DFT results

| formula | space group | case | theory | average outward movement of the atoms coordinating the defect site [angstrom] | maximum displacement of a host atom from its unrelaxed position [angstrom] |
|---|---|---|---|---|---|
| hexagonal WVS2Se2 | P-6m2 | neutral W vacancy (Vac(W)), 24-site supercell | PBE+D3(BJ) | -0.048 | 0.049 |